First-principles data

According to r2SCAN+rVV10, the band of the symmetric N-C stretch of CH3 bonded to N (mixed with the rock of CH3 bonded to N; 3 modes per cell) at the reacting site after the step O-H* + Hf(NMe2)4 → O-Hf(NMe2)3* + HNMe2 on fully passivated Ge(100)-2×1 with one OH on each dimer atom along one side of the row and one H on each along the other (1.3 nm² cell) (remark: the product may have lower forms) has an intensity-weighted band centre (harmonic) of 959 cm^-1 and a harmonic vibrational frequency upon H-to-D isotopic substitution of 829 cm^-1.
According to r2SCAN+rVV10, the band of the antisymmetric Mo-O stretch of O bonded to Mo (one mode per cell) at the reacting site after the step Si-H* + MoO2Cl2 → Si-MoO2Cl* + HCl on Si(100)-(2×1), with one H on each dimer atom (1.2 nm² cell) (remark: the product may have lower forms) has a harmonic frequency of 969 cm^-1 and a harmonic vibrational frequency upon H-to-D isotopic substitution of 969 cm^-1.
According to ωB97X-D3(BJ), gaseous SiF3⁻ (singlet, anion of: silicon trifluoride) has a harm. freq. (mode 1/6, ascending) of 279 cm^-1, a harm. freq. (mode 2/6, ascending) of 280 cm^-1, a harm. freq. (mode 3/6, ascending) of 400 cm^-1, a harm. freq. (mode 4/6, ascending) of 692 cm^-1, a harm. freq. (mode 5/6, ascending) of 693 cm^-1 and a harm. freq. (mode 6/6, ascending) of 720 cm^-1.
According to ωB97X-D3(BJ), gaseous BI2⁻ (singlet, anion of: boron diiodide) has a harm. freq. (mode 1/3, ascending) of 97 cm^-1, a harm. freq. (mode 2/3, ascending) of 379 cm^-1 and a harm. freq. (mode 3/3, ascending) of 405 cm^-1.
At the PBEsol at r2SCAN's lattice level, an O substitutional on C neighboring an O interstitial in 4H-SiC (P63mc) (4H polytype, charge +2, Cs symmetry, local vibrational mode: the highest of 2, an asymmetric C-O-Si stretch) shows a harmonic vibrational frequency of 1136 cm^-1.
At the PBEsol at r2SCAN's lattice level, C on O's site next to Si on Hf's site in monoclinic HfO2 (P21/c) (charge -2, at a 4-fold site of O, C1 symmetry, local vibrational mode: the 2nd highest of 2, shared by the defect's Si and C) (remark: its lab check passed, but had no case like this; may lie within the host's longitudinal optical band) shows a harmonic vibrational frequency of 834 cm^-1.
According to PBEsol at r2SCAN's lattice, a C substitutional on O neighboring a Ta substitutional on Zr in m-ZrO2 (charge -1, at a 4-fold site of O, C1 symmetry, local vibrational mode: the only one, mainly a stretch of Ta-C) (remark: its lab check passed, but had no case like this) has a harmonic vibrational frequency of 856 cm^-1.
At the rev-vdW-DF2 level, the band of the bend of OH bonded to Si (mixed with the antisymmetric Si-O stretch of O bonded to two Si; the 2nd highest in wavenumber of 3 such; one mode per cell) at the reacting site before the step O-H* + O-SiMe2(NMe2)* → (O)2SiMe2* + HNMe2 (earlier: SiMe2(NMe2)2 binds at O-H and loses NMe2 as HNMe2) on amorphous SiO2 with 4.1 OH/nm² (1.5 nm² cell) (remark: such values missed their lab check in r2SCAN+rVV10; one small patch, and a learned potential made the glass) shows a harmonic frequency of 1104 cm^-1.
At the ωB97X-D3(BJ) level, gaseous GeOF⁻ (singlet, anion of: fluorooxogermanium) shows a harm. freq. (mode 1/3, ascending) of 267 cm^-1, a harm. freq. (mode 2/3, ascending) of 490 cm^-1 and a harm. freq. (mode 3/3, ascending) of 920 cm^-1.
At the rev-vdW-DF2 level, the band of the torsion of CH3 bonded to Ru and Si (2 modes per cell) at the reacting site before the step Cl* + SiMe3* → SiMe3Cl (earlier: SiMe3Cl dissociates at its bond to Cl) on clean Ru(0001) surface (1.0 nm² cell) (remark: such values missed their lab check in r2SCAN+rVV10) shows an intensity-weighted band centre (harmonic) of 328 cm^-1.
According to RPBE at r2SCAN's lattice, a C substitutional on O neighboring a Hf substitutional on Al in α-Al2O3 (R-3c) (charge -1, C1 symmetry, local vibrational mode: the 2nd highest of 2) (remark: its lab check passed, but had no case like this) has a harmonic vibrational frequency of 930 cm^-1.
At the RPBE at r2SCAN's lattice level, C on P's site next to interstitial H in zinc-blende InP (F-43m) (charge 0, C3v symmetry, local vibrational mode: the 3rd highest of 4, 2-fold degenerate) shows a harmonic frequency calculated in the 64-atom host supercell with one k-point of 517 cm^-1.
According to ωB97X-D3(BJ), gaseous P(NH2) (name: amidophosphorus) (remark: a ground state's spin is unsure) has a harm. freq. (mode 1/6, ascending) of 316 cm^-1, a harm. freq. (mode 2/6, ascending) of 839 cm^-1, a harm. freq. (mode 3/6, ascending) of 876 cm^-1, a harm. freq. (mode 4/6, ascending) of 1582 cm^-1, a harm. freq. (mode 5/6, ascending) of 3580 cm^-1 and a harm. freq. (mode 6/6, ascending) of 3680 cm^-1.
According to PBEsol at r2SCAN's lattice, Hf on Si's site next to Mg on Si's site in β-Si3N4 (P63/m) (charge -1, C1 but nearly Cs symmetry, local vibrational mode: the highest of 2, mostly of atoms other than the defect's Mg) has a harmonic vibrational frequency of 1195 cm^-1.
According to r2SCAN+rVV10, the band of the symmetric C-H stretch of CH3 bonded to Si (2 modes per cell) at the reacting site after the step SiMe3(NMe2) → SiMe3* + NMe2* on bare AlN(10-10) (0.9 nm² cell) (remark: the product may have lower forms) has an intensity-weighted band centre (harmonic) of 3010 cm^-1, a Morse-estimated fundamental ν01 of 2883 cm^-1 and a harmonic vibrational frequency upon H-to-D isotopic substitution of 2166 cm^-1.
At the PBEsol level, the band of the rock of CH3 bonded to C (the highest in wavenumber of 3 such; one mode per cell) at the reacting site after the step AsH2C(CH3)3(g) → AsHC(CH3)3* + H* (at two bonded surface atoms (bare Al and bare As)) on clean AlAs(110) (1.4 nm² cell) (remark: the product may have lower forms) shows a harmonic frequency of 1127 cm^-1.
According to r2SCAN+rVV10, the band of the bend of CH bonded to two C (the 5th highest in wavenumber of 8 such; 2 modes per cell) at the reacting site after the step aniline → NHPh* + H* (aniline dissociates at a bond to H) on clean Cu(111) surface (0.9 nm² cell) (remark: such values missed their lab check in r2SCAN+rVV10; the product may have lower forms) has an intensity-weighted band centre (harmonic) of 961 cm^-1 and a harmonic vibrational frequency upon H-to-D isotopic substitution of 780 cm^-1.
According to PBEsol, the band of the Mo-Cl stretch of Cl bonded to Mo (mixed with the skeletal bend at Mo bonded to C, Cl and two O; one mode per cell) at the reacting site after the step C-H* + MoO2Cl2 → C-MoO2Cl* + HCl on hydrogen-terminated diamond (111) surface with one H on each surface C (0.9 nm² cell) (remark: the product may have lower forms) has a harmonic frequency of 415 cm^-1.
At the ωB97X-D3(BJ) level, gaseous CF2Cl (name: chlorodifluoromethyl radical) shows a harm. freq. (mode 1/6, ascending) of 370 cm^-1, a harm. freq. (mode 2/6, ascending) of 431 cm^-1, a harm. freq. (mode 3/6, ascending) of 599 cm^-1, a harm. freq. (mode 4/6, ascending) of 778 cm^-1, a harm. freq. (mode 5/6, ascending) of 1188 cm^-1 and a harm. freq. (mode 6/6, ascending) of 1247 cm^-1.
At the ωB97X-D3(BJ) level, gaseous PdO(OH) (name: hydroxooxopalladium) shows a harm. freq. (mode 1/6, ascending) of 132 cm^-1, a harm. freq. (mode 2/6, ascending) of 177 cm^-1, a harm. freq. (mode 3/6, ascending) of 622 cm^-1, a harm. freq. (mode 4/6, ascending) of 642 cm^-1, a harm. freq. (mode 5/6, ascending) of 727 cm^-1 and a harm. freq. (mode 6/6, ascending) of 3901 cm^-1.
At the HSE06 at r2SCAN's lattice level, a Li substitutional on Zn neighboring a N substitutional on O in InGaZnO4 (P2/m) (Ga and Zn ordered in rows, charge +3, C1 symmetry, local vibrational mode: the 2nd highest of 3 found about its light atoms, an asymmetric O-N-O stretch) (remark: its lab check passed, but had no case like this; further local modes may be missing) shows a harmonic vibrational frequency of 956 cm^-1.
At the r²SCAN level, a C substitutional on O neighboring a H interstitial in bixbyite In2O3 (Ia-3) (charge +1, C1 symmetry, local vibrational mode: the 6th highest of 6, in a phonon gap) (remark: its lab check passed, but had no case like this; may lie within the host's longitudinal optical band) shows a harmonic vibrational frequency of 275 cm^-1 and a vibrational frequency in the harmonic approximation with the defect's C labelled as ¹³C rather than ¹²C of 273 cm^-1.